{"formula": "HfV₃N₄", "sg": "Pm3̄m", "xc": "PET-OMAD-S (machine-learned potential)", "shear modulus (Hill average) [GPa]": 163.5, "Young's modulus (Hill average) [GPa]": 420.6, "elastic constant C11 [GPa]": 645.6, "elastic constant C12 [GPa]": 169.4, "elastic constant C44 [GPa]": 126.6}
{"formula": "CdI2-type SnSe₂", "xc": "GW (G0W0 from PBE)", "calculated smallest direct gap [eV]": 1.385, "observed": "smallest direct gap = 1.97 eV (CdI2 type, single crystal, 77 K, allowed direct transitions, optical absorption edge)"}